First-principles data

Crystal, System, Method, Remark, Result
gaseous ZnCl2(py)⁻, "doublet, anion of: dichloro(pyridine)zinc", ωB97X-D3(BJ), -, Hirshfeld charge on Zn 0.44 e; net charge on each Cl atom from Hirshfeld population analysis -0.44 e; Hirshfeld charge on the pyridine ligand -0.57 e; Zn Hirshfeld spin population 0.03; spin population (Hirshfeld) of each chlorine atom 0.00; Hirshfeld spin population on the pyridine ligand 0.97
gaseous ZnMe(OPh)⁺, "doublet, cation of: methyl(phenoxo)zinc", ωB97X-D3(BJ), -, Hirshfeld charge on Zn 0.65 e; q_Hirshfeld(CH₃) -0.08 e; Hirshfeld charge on the phenoxo ligand 0.43 e; Zn Hirshfeld spin population 0.01; Hirshfeld spin on the Me ligand 0.00; Hirshfeld spin population on the phenoxo ligand 0.99
gaseous Zn(NEt2)⁺, "triplet, cation of: (diethylamido)zinc", ωB97X-D3(BJ), the ion is at best metastable, Hirshfeld charge on Zn 0.52 e; sum of Hirshfeld atomic charges over the diethylamido ligand 0.48 e; Zn Hirshfeld spin population 0.87; Hirshfeld spin population ρ_s(NEt₂) 1.13
gaseous ZnCl(Me-amd)⁻, "doublet, anion of: chloro(N,N'-dimethylacetamidinato)zinc", ωB97X-D3(BJ), -, "Hirshfeld charge on Zn 0.04 e; Hirshfeld charge on Cl -0.54 e; Hirshfeld charge on the N,N'-dimethylacetamidinato ligand -0.50 e; Zn Hirshfeld spin population 0.79; Cl Hirshfeld spin population 0.07; Hirshfeld spin population on the N,N'-dimethylacetamidinato ligand 0.13"
gaseous ZnEtF⁻, "doublet, anion of: ethylfluorozinc", ωB97X-D3(BJ), the ion is at best metastable, Hirshfeld charge on Zn -0.06 e; Hirshfeld (stockholder) charge of the coordinated ethyl group -0.44 e; Hirshfeld charge on F -0.50 e; Zn Hirshfeld spin population 0.77; ethyl ligand spin population from Hirshfeld analysis 0.19; F Hirshfeld spin population 0.04
gaseous ZnMe(SH), name: methyl(sulfanyl)zinc, ωB97X-D3(BJ), -, Hirshfeld charge on Zn 0.47 e; q_Hirshfeld(CH₃) -0.21 e; sum of Hirshfeld atomic charges over the SH fragment -0.26 e
gaseous ZnF(OH), name: fluoro(hydroxo)zinc, ωB97X-D3(BJ), -, Hirshfeld charge on Zn 0.67 e; Hirshfeld charge on F -0.37 e; sum of Hirshfeld atomic charges over the OH ligand -0.29 e
gaseous ZnPh2⁻, "doublet, anion of: diphenylzinc", ωB97X-D3(BJ), the ion is at best metastable, Hirshfeld charge on Zn 0.04 e; Hirshfeld charge on each phenyl ligand -0.52 e; Zn Hirshfeld spin population 0.73; Hirshfeld spin population on each phenyl ligand 0.14
gaseous Zn(EtCp)2, name: bis(ethylcyclopentadienyl)zinc, ωB97X-D3(BJ), -, Hirshfeld charge on Zn 0.49 e; least positive Hirshfeld charge on one ethylcyclopentadienyl ligand -0.28 e; most positive Hirshfeld charge on one ethylcyclopentadienyl ligand -0.21 e
gaseous Zn(acac)⁻, "singlet, anion of: (acetylacetonato)zinc", ωB97X-D3(BJ), -, "Hirshfeld charge on Zn -0.27 e; Hirshfeld charge on the 2,4-pentanedionato ligand -0.73 e"
gaseous ZnHBr, name: bromohydridozinc, ωB97X-D3(BJ), -, Hirshfeld charge on Zn 0.43 e; Hirshfeld charge on H -0.14 e; Hirshfeld charge on Br -0.29 e
gaseous ZnMe2(NHMe2)⁺, "doublet, cation of: (dimethylamine)dimethylzinc", ωB97X-D3(BJ), -, Hirshfeld charge on Zn 0.54 e; least positive methyl ligand charge (Hirshfeld) -0.08 e; most positive Hirshfeld partial charge among the CH3 ligands 0.14 e; Hirshfeld charge on the dimethylamine ligand 0.40 e; Zn Hirshfeld spin population 0.13; minimum Hirshfeld spin population on a single methyl ligand 0.17
gaseous ZnMe2(NCMe)⁻, "doublet, anion of: (acetonitrile)dimethylzinc", ωB97X-D3(BJ), the ion is at best metastable, Hirshfeld charge on Zn 0.39 e; charge per CH3 ligand (Hirshfeld) -0.40 e; Hirshfeld charge on the acetonitrile ligand -0.59 e; Zn Hirshfeld spin population 0.05; Hirshfeld spin population on each methyl ligand 0; Hirshfeld spin population on the acetonitrile ligand 0.94
gaseous Zn(iPr), name: isopropylzinc, ωB97X-D3(BJ), -, Hirshfeld charge on Zn 0.18 e; Hirshfeld charge on the isopropyl group -0.18 e; Zn Hirshfeld spin population 0.67; Hirshfeld spin population on the isopropyl ligand 0.34
gaseous ZnMePh, name: methyl(phenyl)zinc, ωB97X-D3(BJ), -, Hirshfeld charge on Zn 0.49 e; q_Hirshfeld(CH₃) -0.23 e; Hirshfeld charge on the phenyl ligand -0.26 e
gaseous Zn(CH2SiMe3)Cl⁺, "doublet, cation of: chloro(trimethylsilylmethyl)zinc", ωB97X-D3(BJ), -, Hirshfeld charge on Zn 0.62 e; Hirshfeld charge on the trimethylsilylmethyl ligand 0.58 e; Hirshfeld charge on Cl -0.20 e; Zn Hirshfeld spin population 0.12; Hirshfeld spin population on the trimethylsilylmethyl ligand 0.85; Cl Hirshfeld spin population 0.03